DFT results

| formula | space group | functional | result |
|---|---|---|---|
| CuMnP2O7 | C2 | HSE06 | electronic contribution to the dielectric constant 3.13; index of refraction (n) 1.77; birefringence Δn 0.125; sub-gap reflectivity R 0.077; electronic polarizability 12.2 Å³ per formula unit |
| Ba2ZrF8 | Pnma | r2SCAN | electronic contribution to the dielectric constant 2.52; ionic dielectric constant ε_ion 7.82; index of refraction (n) 1.59; birefringence Δn 0.027; sub-gap reflectivity R 0.051; electronic polarizability 13.0 Å³ per formula unit |
| BiGaAl2S6 | C2/c | HSE06 | electronic contribution to the dielectric constant 5.31; index of refraction (n) 2.30; birefringence Δn 0.367; sub-gap reflectivity R 0.156; electronic polarizability 34.3 Å³ per formula unit |
| ZnFeSi2O6 | C2/c | HSE06 | electronic contribution to the dielectric constant 2.96; index of refraction (n) 1.72; birefringence Δn 0.052; sub-gap reflectivity R 0.070; electronic polarizability 10.7 Å³ per formula unit |